DFT results

Task: estimate the r2SCAN with spin–orbit coupling + Boltzmann transport with a constant relaxation time result for sudburyite (PdSb) (P6₃/mmc, #194) (r2SCAN-relaxed structure) (remark: the same calculation in r2SCAN missed its lab check on Hall coefficients for a constant mean free path).
Answer: normal Hall coefficient at 295 K (low field along a, negative for n-type conduction) 0.167 ×10⁻¹⁰ m³/C, ordinary Hall coefficient R_0 in the low-field limit (T = 295 K, H ∥ c, negative for electrons) -1.59 ×10⁻¹⁰ m³/C and directionally averaged low-field Hall coefficient R_0 at T = 295 K -0.420 ×10⁻¹⁰ m³/C

Q: What does PBEsol (partly with r2SCAN force constants) + T-matrix and Boltzmann transport give for Ru_{Al} in wurtzite AlN (defects of charge +1 at 1×10²⁰ cm⁻³, no scattering by free electrons or holes, mean over crystal directions) (remark: the same calculation in r2SCAN missed its lab check on dopants that give free carriers; from a small supercell, whose images affect the defect strongly)?
A: The lattice thermal conductivity κ_L at 300 K in the mass-only approximation for defect scattering is 140 W/m·K.